DFT results

At the r2SCAN ΔSCF on r2SCAN+rVV10 geometries level, a surface Ta atom (bonded to 5 N, and to In of the adsorbate; 0.6 Å below the adsorbate-free surface's top heavy atom) beside reacted InMe3 (split into CH3In (on Ta) and 2 × CH3 (on Ta)) on bare cubic TaN(100), distorted (coverage 0.65 per nm²) (remark: its lab check passed, but had no case like this; the thin slab distorts; the surface is metastable, as it has a lower form; the slab is probably too thin, so it may be 0.4 eV off; other products may be lower) shows a Ta 4f7/2 chemical shift referenced to the substrate's own Ta 4f7/2 line of -0.25 eV, a Ta 4f7/2 initial-state shift vs. the substrate line of -0.32 eV and a ΔBE_final(Ta 4f7/2) vs. substrate peak of 0.07 eV.